* Ni3Mn9O16 [P1, #1]: r2SCAN+U net magnetic moment μ 1.11 μ_B/atom